First-principles data

| Formula | System | Theory | Remark | Energy of reaction for the conversion [eV] |
|---|---|---|---|---|
| clean CaO(100) slab | reaction Ca* + Ga(CH3)3(g) → [1 Ga in Ca's place, with 1 CH3 adsorbed]* + Ca(CH3)2(g) at a top Ca atom (originally bonded to 5 O), 1.37 nm² cell | ωB97M-V//r2SCAN+rVV10 | not checked against measurements | 4.26 |